Computed values

Fe4SI6 (space group C2, monoclinic)
functional: r2SCAN+U+rVV10
energy gain of the lowest magnetic state found (collinear or noncollinear) over the trial's own order: 0.0 meV per magnetic atom
energy lowering due to spin noncollinearity with the structure frozen: 0.0 meV per magnetic atom
energy gain of noncollinear order over the lowest collinear state: 0.0 meV per magnetic atom
noncoplanar energy gain ΔE vs. the lowest collinear or coplanar spin arrangement: 0.0 meV per magnetic atom
ΔE = E(FM) − E(lowest order, noncollinear included): 39 meV per magnetic atom
μ₀M (noncollinearity allowed): 0.00 T

W3Fe2O12 (space group Pc, monoclinic)
functional: r2SCAN+U
energy gain of the lowest magnetic state found (collinear or noncollinear) over the trial's own order: 12.4 meV per magnetic atom
energy lowering due to spin noncollinearity with the structure frozen: 9.9 meV per magnetic atom
∠(Si, Sj) for the closest spins that are neither parallel nor antiparallel: 90 °
energy gain of noncollinear order over the lowest collinear state: 12.4 meV per magnetic atom
noncoplanar energy gain ΔE vs. the lowest collinear or coplanar spin arrangement: 0.0 meV per magnetic atom
ΔE = E(FM) − E(lowest order, noncollinear included): 186 meV per magnetic atom